Simulation summary

## perovskite BaTiO3 with 1 Ga for Ti and 1 interstitial H in 8 formula units, lowest arrangement found, stress-free, space group P1, pseudocubic axes a ≤ b ≤ c
PBEsol on r²SCAN+rVV10 geometries results
remark: not checked against measurements
mean Ga Born charge Z* parallel to a: 4.31 e
average Z*_bb(Ga): 4.47 e
site-averaged BEC of Ga along c: 3.81 e
mean O Born charge Z* parallel to a: -3.03 e
average Z*_bb(O): -2.86 e
site-averaged BEC of O along c: -2.80 e